Computed values

[ωB97M-V//ωB97X-D3(BJ)] gaseous Ru(C6H6), name: (benzene)ruthenium: lowest-energy spin multiplicity = 3
[ωB97M-V//PBE0-D3(BJ)] gaseous ZrCl (remark: spin-orbit coupling is treated only roughly; a ground state's spin is unsure): spin multiplicity 2S+1 of the electronic ground state = 4
[ωB97M-V//ωB97X-D3(BJ)] gaseous RuCl3(NH2), name: amidotrichlororuthenium: lowest-energy spin multiplicity = 1
[ωB97M-V//ωB97X-D3(BJ)] gaseous As(OH)⁻, anion of: hydroxoarsenic: lowest-energy spin multiplicity = 2